Crystal, Symmetry, Method, Result
C2H9GaN2, "Cc, monoclinic", r²SCAN+rVV10, nearest neighbours (N–H) 1.03 Å; nearest neighbours (H–C) 1.09 Å; nearest neighbours (N–N) 1.44 Å; nearest neighbours (H–Ga) 1.55 Å
Zn4Ba3, "Cmcm, orthorhombic", r2SCAN, nearest neighbours (Zn–Zn) 2.56 Å; nearest neighbours (Ba–Zn) 3.34 Å
CsPuGeS3, P21/m, r²SCAN+rVV10, nearest neighbours (Ge–S) 2.30 Å; nearest neighbours (Pu–S) 2.76 Å; nearest neighbours (Cs–S) 3.50 Å
Sn2TiSc3C2, "P3m1, trigonal", r2SCAN, nearest neighbours (Ti–C) 2.18 Å; nearest neighbours (Sc–C) 2.27 Å; nearest neighbours (Ti–Sn) 2.99 Å; nearest neighbours (Sc–Sn) 3.12 Å